Calculated properties

At the r2SCAN+rVV10 level, VCu2Bi [P-3] shows a volume of 17.9 Å³ per atom.

At the r²SCAN level, K5N3Si [P-62m, hexagonal] shows a density of 2.20 g/cm³, an energy above competing phases of 301 meV/atom, a cohesive energy of 2.72 eV/atom and a states at Fermi level of 0.26 per eV per atom.

At the r2SCAN+rVV10 level, the cobalt indium phosphide Co3In3P4 [Fm-3m, cubic] shows a density of 6.65 g/cm³, an energy above competing phases of 264 meV/atom, a cohesive energy of 3.83 eV/atom and a states at Fermi level of 0.32 per eV per atom.

According to r2SCAN, with a whole hole, Ti4Cr2AlSn intermetallic [P-4m2, tetragonal] (element: Al, hole: whole) has a cross-section at the first peak of the Al K edge with a whole hole of 0.283 Mb.